Ir(111) with a quarter monolayer of O adsorbed at fcc hollows in a (2×2) pattern, Cl atom (bonded to Mo, and to Ir of the surface; one of 2 alike) of intact adsorbed MoO2Cl2, coverage = 0.98/nm2
functional: PBEsol ΔSCF on r2SCAN+rVV10 geometries
remark: its lab check passed, but had no case like this; a bond of the surface opens
Cl 2p3/2 core-level binding energy (CLBE, Fermi-level reference, aligned to one measured peak): 198.43 eV

O_i in amorphous InGaZnO<sub>4</sub>, site with a peroxo group for q = 0, binding Ga (1.91 Å) and In (2.13 Å) through one O, and two In (2.19, 2.33 Å) through the other
functional: DD-PBE0
remark: a learned potential made the glass; not checked against measurements, and a related check on crystals missed; one site in one model; includes a lasting rearrangement of the glass
E<sub>c</sub> − ε(0/2-): 1.41 eV
ε(0/2-) − E<sub>v</sub>: 2.11 eV

RuSi (Pm-3m), Cl bound to the Si vacancy, chlorine with 8 Ru and 6 Si in its coordination shell
functional: r2SCAN
remark: not checked against measurements; the small cell strains the interstitial, raising its energy
vacancy trapping energy of interstitial chlorine neglecting zero-point energy (positive when trapping is favorable): 4.91 eV
E<sub>b</sub> of interstitial Cl to the vacancy (with ZPE, E<sub>b</sub> > 0 for attraction): 4.93 eV

wurtzite Al0.75Sc0.25N with Ge on 6.25% of the cation sites and compensating vacancies on 2.08% of the cation sites, stress-free, one quasi-random Al32Sc12Ge3N48 cell, lowest unconstrained path found for polarization reversal in 48 formula units
functional: HSE06 on r2SCAN+rVV10 geometries
remark: not checked against measurements
activation barrier for ferroelectric switching: 71.7 meV per formula unit

amorphous HfO<sub>2</sub> surface with an F coverage of 6.7 nm⁻², reaction Hf(acac)3* + F* + Sn(acac)2(g) → Hf(acac)4* + SnF(acac)(g) at a top Hf atom (originally bonded to 5 F and 1 O), lateral cell area of 1.19 nm²
functional: rev-vdW-DF2//r2SCAN+rVV10
remark: not checked against measurements; a state may be metastable; crowded by its periodic images; one patch of a glass that a learned potential made; the surface is metastable, as it has a lower form
reaction energy for uptake of the ligand: 0.11 eV

oxygen interstitial close to the amorphous HfO<sub>2</sub>/amorphous In<sub>3</sub>GaZn<sub>2</sub>O<sub>8</sub> interface, 1.8 Å into the amorphous In3GaZn2O8 from interface 1, bonded to 1 Hf + 1 O at charge +2, bonded to 1 Hf + 2 Zn at charge -2
functional: HSE06
remark: one site in one model; a metastable level; the glass itself may hold the carrier; its depth differs with its charge; this method missed its lab check; includes rebonding
ε<sub>vert</sub>(+1→0) − E<sub>VBM</sub>(a-In<sub>3</sub>GaZn<sub>2</sub>O<sub>8</sub>): 2.77 eV
relaxation energy after the vertical transition from charge +1 to 0: 2.28 eV
ΔQ between the relaxed geometries of charge states +1 and 0: 13.2 amu^½ Å

hexagonal ReB<sub>2</sub>, monocrystalline with (10-11) top facet, current flow in the plane of that facet and normal to [-12-10], zero surface specularity
functional: r2SCAN + a Boltzmann size-effect model
remark: not checked against measurements; its bulk resistivity comes from a calculation that missed its lab check
295 K resistivity of a square nanowire, 5 nm × 5 nm cross-section: 14.3 μΩ·cm
295 K resistivity of a square nanowire, 10 nm × 10 nm cross-section: 9.06 μΩ·cm
295 K resistivity of a square nanowire, 20 nm × 20 nm cross-section: 6.39 μΩ·cm

(101)-oriented alpha-cristobalite SiO<sub>2</sub> with 4.9 Q3 Si-OH surface sites per nm², band of the Si-O stretch of OH bonded to Si (mixed with the bend of OH bonded to Si; motion of the slab's own bonds; 3 modes per cell) at the reacting site before the step Hf-O-H* + HfCl4 → Hf-O-HfCl3* + HCl (earlier: HfCl4 binds at O-H and loses Cl as HCl, then H2O replaces the grafted group's Cl with OH, releasing HCl (three times)), lateral cell size 1.6 nm²
functional: PBEsol
remark: not checked against measurements
IR intensity per cell with the field normal to the surface: 140 km/mol

surface dissociation step C<sub>2</sub>H<sub>6</sub>(ad) → 2 CH<sub>3</sub>(ad) on CoAl(110), Al/Co termination
functional: harmonic transition-state theory on optB88-vdW//rev-vdW-DF2
remark: the same calculation in rev-vdW-DF2 missed its lab check on barriers; only an estimate, as no saddle converged
base-10 logarithm of the forward reaction rate constant in s⁻¹ at 200 °C: -13.6
base-10 logarithm of the forward reaction rate constant in s⁻¹ at 300 °C: -9.3
base-10 logarithm of the forward reaction rate constant in s⁻¹ at 400 °C: -6.2
log10 of the site-normalized backward rate constant in s⁻¹ at unit coverages, 300 °C: -8.3
base-10 logarithm of the reactive sticking coefficient at 300 °C: -20.9

O<sub>3</sub> on the bare (101) surface of anatase TiO<sub>2</sub>, 0.86 intact molecules per nm²
functional: ωB97M-V//r2SCAN+rVV10
electronic adsorption energy ΔE<sub>ads</sub>, exothermic negative: -0.52 eV

Ru(0001) with one hcp-bound O atom per four top-layer Ru atoms (2×2 periodicity), surface Ru atom (bonded to 9 Ru, and to C of the adsorbate; 1.2 Å below the adsorbate-free surface's top heavy atom) beside intact adsorbed HCHO, coverage = 0.99/nm2
functional: r2SCAN ΔSCF on r2SCAN+rVV10 geometries
Ru 3d5/2 core-level binding energy (CLBE, Fermi-level reference, aligned to one measured peak): 279.48 eV
E<sub>B</sub>(Ru 3d5/2) − E<sub>B</sub>(substrate Ru 3d5/2): -0.51 eV
Ru 3d5/2 initial-state shift vs. the substrate line: -0.50 eV
Ru 3d5/2 final-state shift vs. the substrate line: -0.01 eV

CaTiO<sub>3</sub> crystallized in a perovskite lattice, biaxially strained (110) film, ε = 0%, space group P-1, pseudo-cubic frame with a ≤ b
functional: r2SCAN+rVV10
remark: not checked against measurements
lattice constant a: 3.803 Å
lattice constant b: 3.813 Å
unit-cell dimension c: 3.809 Å
V per formula unit: 55.23 Å3
average cation–anion–cation bond angle between linked octahedra: 154.4 degrees
max(abs(α − 90°), abs(β − 90°), abs(γ − 90°)): 0.4 degrees

reaction Rh(hfac)* + O* → Rh(CF3C(O)CC(CF3)O)* + OH* on Rh(111), hfac: hexafluoroacetylacetonate
functional: rev-vdW-DF2
remark: this method missed its lab check
ΔE‡ from the separately adsorbed reactants: 1.76 eV

gas-phase reaction SiCl3(CH2CH2CH3) + SiH(OSiH3)3 → SiHCl2(CH2CH2CH3) + SiCl(OSiH3)3, second reactant: a molecular model of a hydride; surface modeled: silica
functional: ωB97X-D3(BJ)
molar reaction entropy Δ<sub>r</sub>S at T = 298 K and p = 1 bar: 22.8 J/(mol K)
ΔZPE of reaction: -1.5 kJ mol⁻¹

clean TiN(100), reaction Hf(NMe2)4 → C8H23HfN4* + H* (by C-H scission, on the surface's metal atoms; Hf(NMe2)4 = tetrakis(dimethylamido)hafnium) at a full inhibitor layer of butanethiol (bound by BuSH → C4H9S* + ½ H2; 5.6 per nm²), less one molecule per cell,, 1.78 nm² periodic slab, gas held at 10 Pa
functional: transition-state theory on optB88-vdW//r2SCAN+rVV10
remark: not checked against measurements; from a constrained structure, not a true saddle; its electronic state is in doubt; the final products' energy is unknown; the reference layer relaxed to a lower form; with estimated vibrations
log10 of net reaction events per site per second at 150 °C, disregarding competing reactions: -37.8
log10 of net reaction events per site per second at 250 °C, disregarding competing reactions: -32.1
log10 of net reaction events per site per second at 350 °C, disregarding competing reactions: -28.1

an O vacancy with added S near the interface of amorphous HfO2 on amorphous InGaZn4O7, 0.6 Å into the amorphous InGaZn4O7 from interface 1
functional: HSE06
remark: one site in one model; a metastable level; the glass itself may hold the carrier; this method missed its lab check
(+1/0) charge transition level above the VBM of amorphous InGaZn<sub>4</sub>O<sub>7</sub>: 0.99 eV

an isolated pair of neutral Co and Pb atoms, lowest electronic state found, relative to the separate atoms
functional: scalar-relativistic Hartree-Fock
remark: not checked against measurements
V(r = 0.35 Å): 7867.5 eV
V(r = 0.4 Å): 5378.2 eV
V(r = 0.45 Å): 3806.8 eV
V(r = 0.5 Å): 2753.2 eV
V(r = 0.6 Å): 1469.3 eV
V(r = 0.7 Å): 820.8 eV

aqueous conversion of [Y(HO2)3(H2O)3] (roughly capped square antiprismatic, singlet, ligand bound by 3 O and 3 OH, protonated at coordinated O ×3) to [Y(HO2)3(H2O)3] (dodecahedral, singlet, ligand bound by 3 O and 2 OH, protonated at O and coordinated O ×2), ligand, in any protonation state: peroxide
functional: r2SCAN-D4/SMD//B3LYP-D4 with no outer waters
remark: not checked against measurements
standard Gibbs energy difference (products − reactants) at 25 °C: 15.1 kJ mol⁻¹

diamond cubic Si (Fd-3m), Sn-vacancy complex (V<sub>Si</sub>–Sn<sub>Si</sub>), total magnetic moment 1 μB for q = -1 and 0 μB for q = -2
functional: HISS
remark: it has rearranged away from the named sites; such values missed their lab check
relaxation energy in charge state -1, from the equilibrium geometry of charge state -2: 0.06 eV
Huang–Rhys factor S for relaxation in charge state -1 from the geometry of charge state -2: 2.3
effective phonon energy ħΩ in charge state -1, along the -1/-2 configuration coordinate: 26 meV
relaxation energy in charge state -2, from the equilibrium geometry of charge state -1: 0.06 eV
Huang–Rhys factor S for relaxation in charge state -2 from the geometry of charge state -1: 2.3
effective phonon energy ħΩ in charge state -2, along the -1/-2 configuration coordinate: 27 meV

single Pt atom on free-standing graphene with a six-atom vacancy (one ring removed) whose 6 edge atoms are substituted by N, adatom at its adsorption site, supercell with 66 sheet atoms
functional: r2SCAN+rVV10
work function of the face carrying the atom: 4.12 eV

Al-terminated θ-CuAl2(100) with a flat, clean surface, cleavage plane chosen to leave the surface layer 1.09 Å above the adjacent (Al) layer, primitive (1×1) cell
functional: PBEsol + Boltzmann transport
remark: the same calculation in r2SCAN missed its lab check on pure metals; the bare face reconstructs in a wider cell
degree of diffuse electron scattering, 1 - p (0 when purely specular): 0.343
thickness-normalized surface resistivity contribution, Δρ·t per surface, thick film, current-direction average: 4.85 μΩ cm nm
excess resistivity × film thickness per surface, thick-film limit, for current flow along [001]: 3.47 μΩ cm nm
excess resistivity × film thickness per surface, thick-film limit, for current flow along [010]: 6.22 μΩ cm nm
diffuse fraction (1 − p) for the unrelaxed atomic positions, 0 for mirror-like reflection: 0.372
thickness-normalized surface resistivity contribution, Δρ·t per surface, thick film, hypothetical perfectly diffuse surface: 14.14 μΩ cm nm

4H-SiC (P6<sub>3</sub>mc), vanadium-for-Si substitution, Si(k) site, total magnetization 0 μ_B (q = +1) and 1 μ_B (q = 0)
functional: DD-r2SCAN
ε(+/0) − E<sub>v</sub>: 1.20 eV
E<sub>c</sub> − ε(+/0): 2.30 eV

gas-phase abstraction Pt(CH3)3Cp + H → Pt(CH2)(CH3)2Cp + H2
functional: PBE0-D3(BJ)//ωB97X-D3(BJ)
remark: the same calculation in ωB97M-V missed its lab check on activation energies
enthalpy barrier at 298 K with respect to the free reactants on the doublet potential energy surface: 14.5 kJ mol⁻¹

amorphous In-Ga-Zn oxide (In:Ga:Zn = 5:1:6), Zn atom (bonded to 4 O; 3.07 Å from the defect) at an O vacancy holding one H (charge -1; as H on metal; the missing O was bonded to 2 In and 2 Zn; nearest metals Zn at 1.9 Å, In at 2.1 Å, In at 2.1 Å, Zn at 2.5 Å and In at 3.2 Å)
functional: r2SCAN
remark: such values missed their lab check; a learned potential made the glass; it may ionize in a larger cell; metals trap two of the electrons, and in HSE06 such forms are almost never as stable as charge +1
zinc-67 quadrupolar coupling C_Q: 9.5 MHz
η (EFG): 0.80